Computed values

Crystal & Symmetry & System & Theory & Remark & Result \\
\hline
α-Al2O3 & R-3c & Os on Al's site, in its lowest form at each charge & HSE & the supercell may bias an open shell's anisotropy; not checked against measurements & (+1/0) charge transition level above the VBM at -1.5% hydrostatic volume change 3.517 eV; (+1/0) charge transition level above the VBM at +1.5% hydrostatic volume change 3.504 eV; (+1/0) charge transition level above the VBM at -2% biaxial strain in the (001) plane 3.459 eV; (+1/0) charge transition level above the VBM at +2% biaxial strain in the (001) plane 3.332 eV; CTL (+1/0) from the valence band edge at -1% strain, [100] uniaxial loading, most favourable orientation 3.518 eV; CTL (+1/0) from the valence band edge at +1% strain, [100] uniaxial loading, most favourable orientation 3.487 eV \\
wurtzite AlN & P63mc & Ge on Al's site next to Zn on Al's site, in its lowest form at each charge & HSE & not checked against measurements & (+1/0) charge transition level above the VBM at -1.5% hydrostatic volume change 0.423 eV; (+1/0) charge transition level above the VBM at +1.5% hydrostatic volume change 0.437 eV; (+1/0) charge transition level above the VBM at -2% biaxial strain in the (001) plane 0.467 eV; (+1/0) charge transition level above the VBM at +2% biaxial strain in the (001) plane 0.361 eV; CTL (+1/0) from the valence band edge at -1% strain, [100] uniaxial loading, most favourable orientation 0.441 eV; CTL (+1/0) from the valence band edge at +1% strain, [100] uniaxial loading, most favourable orientation 0.415 eV \\
low quartz (SiO2) & - & Na(i)-Al(Si) associate, minimum-energy configuration at every charge state & HSE & the supercell may bias an open shell's anisotropy; not checked against measurements & (+1/0) charge transition level above the VBM at -1.5% hydrostatic volume change 0.452 eV; (+1/0) charge transition level above the VBM at +1.5% hydrostatic volume change 0.440 eV; (+1/0) charge transition level above the VBM at -2% biaxial strain in the (001) plane 0.468 eV; (+1/0) charge transition level above the VBM at +2% biaxial strain in the (001) plane 0.437 eV; CTL (+1/0) from the valence band edge at -1% strain, [100] uniaxial loading, most favourable orientation 0.492 eV; CTL (+1/0) from the valence band edge at +1% strain, [100] uniaxial loading, most favourable orientation 0.440 eV \\
rutile SnO2 & P42/mnm & Al on Sn's site next to In on Sn's site, in its lowest form at each charge & HSE & the pair may not be bound; the supercell may bias an open shell's anisotropy; not checked against measurements & (-1/-2) charge transition level above the VBM at -1.5% hydrostatic volume change 1.424 eV; (-1/-2) charge transition level above the VBM at +1.5% hydrostatic volume change 1.411 eV; (-1/-2) charge transition level above the VBM at -2% biaxial strain in the (001) plane 1.428 eV; (-1/-2) charge transition level above the VBM at +2% biaxial strain in the (001) plane 1.402 eV; defect level E(-1/-2) − E_v, uniaxially stressed along [100] to -1% strain 1.422 eV; defect level E(-1/-2) − E_v, uniaxially stressed along [100] to +1% strain 1.420 eV \\
zinc-blende SiC & - & B(Si)-Al(Si) associate, minimum-energy configuration at every charge state & HSE & the pair may not be bound; not checked against measurements & (-1/-2) charge transition level above the VBM at -1.5% hydrostatic volume change 1.043 eV; (-1/-2) charge transition level above the VBM at +1.5% hydrostatic volume change 1.021 eV; defect level (-1/-2) above E_v with -2% biaxial strain in the (001) plane, in the energetically preferred orientation 1.006 eV; defect level (-1/-2) above E_v with +2% biaxial strain in the (001) plane, in the energetically preferred orientation 0.874 eV; CTL (-1/-2) from the valence band edge at -1% strain, [110] uniaxial loading, most favourable orientation 0.993 eV; CTL (-1/-2) from the valence band edge at +1% strain, [110] uniaxial loading, most favourable orientation 0.998 eV \\